DFT results

- Y2CuGe4O12 (P-1, #2): Boltzmann equation in r2SCAN+U (remark: without scattering by spins) κL,max/κL,min (r2SCAN+U, 300 K) 1.46, smallest principal value of the r2SCAN+U lattice thermal conductivity tensor at 300 K 3.11 W/(m K), directionally averaged κL at 300 K (BTE, r2SCAN+U) 3.85 W/(m K)